Calculated properties

At the GGA-PBEsol level, orthorhombic In2CoSr (#63) shows a DOS within ~0.4 eV of EF of 0.914 states/eV per atom, a GH of 29.31 GPa, a polycrystalline Young's modulus (Hill) of 74.19 GPa, a frequency of the highest optical mode at Γ in the computed cell of 181.2 cm⁻¹, a Poisson's ratio (Voigt–Reuss–Hill average) of 0.266 and a polycrystalline longitudinal elastic wave velocity vl of 3.640 km s⁻¹.
According to vdW-DF, monoclinic TiHf3O8 (#12) has an average volume per atom of 12.5 Å^3/atom.
According to GGA-PBEsol, tetragonal CuPt2Zr (#139) (lattice parameters set to TiPt2Cu values) has a lowest optical-branch frequency at the BZ center (negative for an imaginary mode) of 146.1 cm⁻¹.
At the MS-PBEl level, tetragonal AuRaSF (#129) shows a ΔEf of -1.74 eV/atom.
According to GW (G0W0 from r²SCAN), rhombohedral CdB2GeO6 (#148) (lattice parameters set to MgB2GeO6 values) has a computed minimum direct band gap of 7.513 eV.
According to r²SCAN+D3(BJ), ScAlO3 (R3c) has an electron band mass of 2.77 m0.
According to DD-r²SCANH, trigonal GaSnAgF6 (#149) (at 15 gigapascals) has a computed band gap Eg of 4.37 eV.
According to BEEF-vdW, cubic InPdTiLi (#216) has a C44 of 77.28 GPa, a Poisson's ratio (Voigt–Reuss–Hill average) of 0.289, a polycrystalline longitudinal elastic wave velocity vl of 4.844 km s⁻¹, a polycrystalline transverse sound velocity of 2.639 km s⁻¹ and a Debye temperature from elastic constants of 344.9 K.
At the r²SCAN level, trigonal CuAsS (#164) (-2.4% biaxial strain parallel to (10-10), zero out-of-plane strain) shows a DOS within ~0.2 eV of EF of 0.246 states/eV per atom, an energy relative to the unstrained structure of 13.08 meV/atom and an average in-plane normal stress (+ tensile, − compressive) of -4.857 GPa.
According to r²SCAN, hexagonal MoN (#194) (uniaxially strained by -0.5% along [0001]) (remark: without LO-TO splitting) has a highest Γ-point phonon frequency of 608 cm⁻¹.
According to GGA-PBEsol, monoclinic Al2Au2SSe3 (#5) has an average volume per atom of 22.4 Å^3/atom.
At the GGA-PBEsol level, orthorhombic GaIn3As4 (#25) shows a frequency of the highest optical mode at Γ in the computed cell of 241.7 cm⁻¹.
At the r²SCAN level, trigonal RuPbTeO6 (#149) (+2% (0001) biaxial strain) (remark: without LO-TO splitting) shows a highest Γ-point phonon frequency of 645 cm⁻¹.
According to r²SCAN, orthorhombic B5N3PAs (#44) (remark: without LO-TO splitting) has a highest Γ-point phonon frequency of 1039 cm⁻¹.
At the r²SCAN level, orthorhombic PtNO2F6 (#65) (at 1.5 gigapascals) shows a DOS within ~0.2 eV of EF of 0.542 states/eV per atom, a spin polarization ratio near the Fermi energy of -94.51 % and a largest local magnetic moment (spin contribution) of 0.415 Bohr magnetons.
According to HSE, Hf2S (P63/mmc) (-1.5% biaxial strain in the (0001) plane) (remark: without LO-TO splitting) has a highest Γ-point phonon frequency of 330 cm⁻¹.
At the HSE level, tetragonal Pt3Nb (#123) shows a lowest optical-branch frequency at the BZ center (negative for an imaginary mode) of 80.85 cm⁻¹.
At the r²SCAN level, rhombohedral SnGaInSrO6 (#146) (remark: doubtful) shows a directionally averaged hole effective mass (harmonic mean) of 3.018 m0.
According to SG4, rhombohedral Ni3C (-1% (10-10) biaxial strain) has a DOS within ~0.2 eV of EF of 0.645 states/eV per atom, an energy relative to the unstrained structure of 1.569 meV/atom and an average in-plane normal stress (+ tensile, − compressive) of -2.669 GPa.
At the r²SCAN level, orthorhombic NiPtRuW (#47) shows a mass per unit volume of 16.32 g cm⁻³, an average nearest-neighbour interatomic distance of 2.628 Å, an average distance from Ru to its 12 nearest neighbors of 2.689 Å and an average distance from Pt to its 12 nearest neighbors of 2.689 Å.
At the MACE-MPA-0 (machine-learned potential) level, tetragonal AuLu2O2 (#139) (remark: doubtful: it relaxed to a cell whose proportions differ from the given one's by over 8%) shows an average volume per atom of 17.5 Å^3/atom.
According to HSE, trigonal Hf2CN4 (#164) (uniaxially strained by -1% along [0001]) has a computed minimum direct band gap of 3.766 eV, an energy relative to the unstrained structure of 1.194 meV/atom and a σ (uniaxial, tension positive) of -2.937 GPa.
At the r²SCAN level, orthorhombic CaSr2BaO4 (#65) (-1.6% (001) biaxial strain) shows a unit-cell parameter a of 7.215 Å, a lattice parameter b of 10.17 Å, a c of 3.685 Å, a mass per unit volume of 5.118 g cm⁻³, an average nearest-neighbour interatomic distance of 2.500 Å and a minimum distance from Ba to its nearest neighbors of 2.657 Å.
At the GGA-PBEsol level, rhombohedral Bi2IrLiO6 (#146) (-3.6% biaxial strain parallel to (11-20), zero out-of-plane strain) (remark: without LO-TO splitting) shows a highest Γ-point phonon frequency of 666 cm⁻¹.